DFT results

| Formula | Symmetry | Case | Theory | Remark | Relative energy E_rel (reference: R3m structure) [meV atom⁻¹] |
|---|---|---|---|---|---|
| beta-silicon carbide | - | - | r2SCAN+D3(BJ) | - | -0.06 |
| rhombohedral ordered Mg₀.₅Zn₀.₅O | R3̄m | - | WC | doubtful: it includes the strain energy of another functional's geometry | -16.12 |
| cubic perovskite lead titanate | - | - | DFT-PBE | - | 20.59 |
| sphalerite (zinc sulfide) | - | - | DFT-PBEsol | - | -1.13 |
| BiP | P63mc | - | DFT-PBE | - | 138.2 |
| cubic perovskite barium titanate | - | - | PBE+U | - | 3.39 |
| orthorhombic strontium titanate | Amm2 | - | MACE-MPA-0 (machine-learned potential) | - | 0.17 |
| cubic ordered Si₀.₅Sn₀.₅ | Fm3̄m | - | DFT-PBEsol | doubtful: it includes the strain energy of another functional's geometry | 75.70 |
| cubic lithium niobate | - | - | DFT-PBE | - | 86.83 |
| CdSnO3 | Pnma | - | DFT-r2SCAN | - | -263.9 |
| cubic gallium selenide | Fm3̄m | - | PBE+D3(BJ) | doubtful | 134.0 |
| tetragonal ordered CdSe₀.₅Te₀.₅ | P4̄m2 | - | DFT-PBEsol | - | -3.81 |
| tetragonal ordered Mg₀.₅Cd₀.₅Te | I4̄2d | - | DFT-PBE | doubtful: it includes the strain energy of another functional's geometry | 0.33 |
| rhombohedral perovskite potassium niobate | - | started as R3c | SevenNet-0 (machine-learned potential) | - | 0.00 |
| GeSe | P63mc | - | DFT-r2SCAN | - | 150.4 |